At the PET-OMat-S (machine-learned potential) level, Ta2NbGeSi5 (C2, monoclinic) shows a Hill shear modulus of 122.1 GPa, a Hill-averaged Young's modulus of 296.5 GPa, a νH of 0.214, a polycrystalline longitudinal elastic wave velocity vl of 6.392 km s⁻¹, a shear sound speed (polycrystalline) of 3.857 km s⁻¹ and a θD^el of 514.7 K.
At the PBEsol level, YScTa (I4mm, tetragonal) shows an orientation-averaged ρλ product of 13.89 10⁻¹⁶ Ω m², a bulk resistivity × MFP, basal plane of 13.09 10⁻¹⁶ Ω m², a bulk resistivity × MFP, c direction of 15.83 10⁻¹⁶ Ω m², a νH of 0.312, a polycrystalline longitudinal elastic wave velocity vl of 3.787 km s⁻¹ and a shear sound speed (polycrystalline) of 1.978 km s⁻¹.
According to PBEsol, Ca6S5Se (C2/m, monoclinic) (at p = 2 GPa) (remark: without LO-TO splitting) has a maximum zone-center phonon frequency (no LO-TO splitting) of 283 cm⁻¹.
According to PBEsol+D3(BJ), ordered Ga0.5Al0.5As0.75Sb0.25 (Cmm2, orthorhombic) (uniaxial [010] strain of +2%) has a computed lowest direct bandgap of 0.282 eV.
According to PBEsol, InAlGe2 (P4/mmm) has an elastic tensor component C11 of 47.04 GPa, an elastic tensor component C12 of 73.40 GPa, an elastic tensor component C13 of 49.63 GPa, an elastic tensor component C33 of 67.64 GPa and an elastic tensor component C44 of 16.87 GPa.
At the r2SCAN level, B19 MoIr (Pmma) (-3% uniaxial strain along [001]) shows a lowest optical phonon frequency at Γ (imaginary shown as negative) of 76.28 cm⁻¹.
At the PET-MAD-S 1.6 (machine-learned potential) level, NaMgP (R-3m, rhombohedral) shows a direction-averaged lattice contribution to the thermal conductivity at 300 K of 7.257 W m⁻¹ K⁻¹, a 300 K lattice thermal conductivity (LTC) transverse to the c axis of 8.108 W m⁻¹ K⁻¹, a κL,c(300 K) of 5.555 W m⁻¹ K⁻¹ and a Tr(κL)/3 at 300 K with zero isotopic mass variance of 7.330 W m⁻¹ K⁻¹.
According to LAK, CuCdAs (P6_3mc, hexagonal) has a computed energy band gap of 0.0 eV.
At the MS0 level, Cd2HgZn3Te6 (P3m1, trigonal) (remark: doubtful: it includes the strain energy of another functional's geometry) shows a ΔHf of -0.4 eV/atom.
According to LDA, Mn2CoZn (P4mm, tetragonal) has a density of electronic states g(E) within roughly 0.2 eV on either side of the Fermi level of 1.063 states/eV per atom, a ⟨vF⟩ of 1.576 10⁵ m/s, a spin polarization around the Fermi energy of 22.95 % and a highest spin moment of any atom of 3.073 μB.
At the HSE06 level, HfTa3P4 (Pm-3m, cubic) (remark: doubtful) shows a density of electronic states g(E) within roughly 0.2 eV on either side of the Fermi level of 0.456 states/eV per atom.
According to LDA, ordered Zr0.5Ti0.5S2 (P-3m1, trigonal) (-1.5% equibiaxial strain in (0001)) has a strain energy per atom of 5.437 meV per atom and a half-trace of the in-plane stress tensor (compression negative) of -2.655 GPa.
At the LDA level, Hf2Ti2Ru (R-3m) (on the lattice of Ti2Nb2Ru) shows a density of electronic states g(E) within roughly 0.2 eV on either side of the Fermi level of 0.947 states/eV per atom.
At the PBEsol level, ordered Ta0.5Nb0.5P (Pmm2, orthorhombic) shows a computed energy band gap of 0.0 eV.
According to r2SCAN, CaSn3O4 (P-62c) has an atomic volume of 17 Å^3/atom.
At the PBEsol+DMFT level, Mo2Co5Pt (Amm2, orthorhombic) shows a maximum dynamically screened moment of a d shell in the paramagnetic state of 0.357 μB, a max. d-shell μ_inst of 1.782 μB and a quasiparticle mass renormalization of 1.589.
At the WC level, RhCuTe4 (P2/m, monoclinic) shows a density of electronic states g(E) within roughly 0.4 eV on either side of the Fermi level of 0.463 states/eV per atom.
According to PBEsol, WNb2C2Si (P6_3/mmc, hexagonal) has an elastic tensor component C33 of 349.5 GPa, an elastic tensor component C44 of 178.4 GPa, a νH of 0.303, a polycrystalline longitudinal elastic wave velocity vl of 6.631 km s⁻¹, a shear sound speed (polycrystalline) of 3.528 km s⁻¹ and a θD^el of 506.1 K.
At the r2SCAN level, HfRh2Ga (Immm, orthorhombic) shows an atomic volume of 15 Å^3/atom.
At the SevenNet-l3i5 (machine-learned potential) level, TiNbNi (Fmmm) shows a bulk modulus K of 182 GPa.
According to PBEsol, ordered RbLiTe0.5Se0.5 (Imma, orthorhombic) (uniaxial [001] strain of -1%) has an εs of 9.
According to M06-SX, CsZnSb (P63/mmc) has a computed energy band gap of 1.0 eV.
According to PBEsol, Mg6HgS6Se (R3m, rhombohedral) has a bulk modulus K of 56 GPa.
According to PBEsol, NbTi2RuN4 (P3m1, trigonal) has a lowest optical phonon frequency at Γ (imaginary shown as negative) of 129.6 cm⁻¹.